Calculated properties

- β-Si3N4(0001) slab terminated by 6.0 NH2 and 6.0 NH per square nanometer of surface, surface N atom (bonded to H and Si, and to Zr of the adsorbate; accepting an H bond from N; 0.1 Å above the adsorbate-free surface's top heavy atom) beside the adsorbed product of the step N-H* + Zr(NMe2)4 → N-Zr(NMe2)3* + HNMe2, coverage 0.67 × 10¹⁴ cm⁻²: r2SCAN ΔSCF on r2SCAN+rVV10 geometries (remark: its lab check passed, but had no case like this; the product may have lower forms) N 1s core-electron binding energy (CEBE) from the adsorbate-free substrate's vacuum level on a scale anchored to one measured line 400.12 eV, N 1s CLS relative to the substrate component -0.30 eV, initial-state N 1s chemical shift referenced to the substrate signal -0.30 eV, ΔBE_final(N 1s) vs. substrate peak 0.00 eV
- low-cristobalite SiO2 (101) facet terminated by single silanols at 4.9/nm², N atom (in C10H31N5Ta; bonded to 2 C and Ta; one of 4 alike) of reacted Ta(NMe2)5 (turned into C10H31N5Ta (with H from the slab, on O)), coverage 0.61 × 10¹⁴ cm⁻²: PBEsol ΔSCF on r2SCAN+rVV10 geometries (remark: its lab check passed, but had no case like this; other products may be lower) N 1s core-electron binding energy (CEBE) from the adsorbate-free substrate's vacuum level on a scale anchored to one measured line 403.36 eV